Formula & Space group & Functional & Remark & Mixing energy relative to SrAl2Ge2O8 and SrGa2Ge2O8 in the P-3 structure [meV atom⁻¹] \\
\hline
SrAlGaGe2O8 & P3 & r²SCAN & doubtful: the cell and its end members may not have kept one structure & 1.490 \\